DFT results

compound; space group; theory; result
Rh2AlSi; Cmcm, no. 63; r2SCAN; "occupation n_4d per Rh atom 8.5; normalized first moment of the occupied Rh 4d projected density of states about EF -3.26 eV; occupation n_3p per Al atom 2.1; normalized first moment of the occupied Al 3p projected density of states about EF -4.40 eV; occupation n_3p per Si atom 2.6; normalized first moment of the occupied Si 3p projected density of states about EF -5.01 eV"
Ti2CoGa3; P6_3/mmc, no. 194; r2SCAN; "occupation n_4p per Ga atom 2.5; normalized first moment of the occupied Ga 4p projected density of states about EF -3.85 eV"